Simulation summary

HBr adsorbed on fluorinated bixbyite Y2O3(111), with 3.1 bridging F per nm², coverage 0.52 per nm², intact by r2SCAN+rVV10 (remark: at best metastable, as a reacted form is lower in r2SCAN+rVV10) -> net Bader charge on the adsorbate 0.00 e, vacuum level shift on adsorption -0.18 eV
clean (10-10) surface of AlN, S atom (bonded to H and C, and to Al of the surface) of intact adsorbed EtSH, coverage 1.08 × 10¹⁴ cm⁻² by HSE06 ΔSCF on r2SCAN+rVV10 geometries (remark: not checked against measurements; at best metastable, as a reacted form is lower) -> core-level S 2p3/2 binding-energy shift (relative to S bonded to H and C in gaseous EtSH) 0.26 eV
bare Ru(0001) surface, MoCl5 adsorbed on a full inhibitor layer of ethanol (bound by EtOH → C2H5O* + ½ H2; 5.7 per nm²), less one molecule per cell,, 1.57 nm² supercell, gas pressure 10 Pa by transition-state theory on rev-vdW-DF2//r2SCAN+rVV10 (remark: not checked against measurements; the inhibitors move aside, over an unknown barrier; with estimated vibrations) -> log10 of the equilibrium fractional coverage by the intact molecule, ignoring reactions (400 °C) 0.0
gas-phase BHFCl fragmenting into BFCl and atomic hydrogen by r2SCAN-D4//ωB97X-D3(BJ) (remark: not checked against measurements) -> bond dissociation energy at 0 K 4.29 eV
amorphous indium-zinc oxide (1:1 In:Zn), Zn atom (bonded to 4 O; 3.63 Å from the defect) at an O vacancy (charge +2; the missing O was bonded to 2 In and 2 Zn; nearest metals Zn at 2.3 Å, In at 2.5 Å, In at 2.7 Å, Zn at 3.1 Å and Zn at 3.2 Å) by HSE06 on r2SCAN geometries (remark: such values missed their lab check; a learned potential made the glass) -> quadrupole coupling C_Q of ⁶⁷Zn -22.3 MHz
interstitial O in amorphous InGaZnO4 (cooled at 270 K/ps), at a site where it rests at charge 0 as a peroxide ion, with O bonded to Ga at 1.84 Å, Zn at 2.01 Å, and O bonded to In at 2.13 Å by DFT (r2SCAN) (remark: a learned potential made the glass; not checked against measurements, and a related check on crystals missed; the RPA puts such levels lower in energy; one site in one model) -> transition level below conduction band (0/-2) 0.83 eV
pristine Ta(110), C atom (in C2H5O; bonded to 3 H and C) of reacted EtOH (split into C2H5O (on Ta) and H (on Ta)), coverage 0.81 × 10¹⁴ cm⁻² by RPBE ΔSCF on r2SCAN+rVV10 geometries (remark: not checked against measurements; other products may be lower) -> core-level C 1s binding-energy shift (relative to C bonded to 3 H and C in gaseous EtOH, after adding the adsorbate-free surface's work function) -1.06 eV
a-In–Ga–Zn–O with cation ratio In:Ga:Zn = 5:1:6, O atom (bonded to 2 In and 2 Zn at 1.90 to 2.25 Å), melt-quench model no. 4, without defects by DFT (r2SCAN) (remark: such values missed their lab check; a learned potential made the glass) -> quadrupole coupling C_Q of ¹⁷O -2.60 MHz, field-gradient asymmetry η 0.66